DFT results

Q: What does HSE give for a substitutional indium impurity at the tin site in rutile SnO2 (P42/mnm) (charge +1, spin 1, about C2v symmetry, nucleus: Sn with 6 O at 2.00 to 2.17 Å, 2.17 Å from the atom with the most spin, mean of 2 alike) (remark: the isotropic part lacks core polarization)?
A: The smallest-magnitude principal value of the ¹¹⁹Sn hyperfine tensor is 56.4 MHz, the A(¹¹⁹Sn) principal value (middle in magnitude) is 58.5 MHz and the principal ¹¹⁹Sn hyperfine coupling constant of largest magnitude is 64.3 MHz.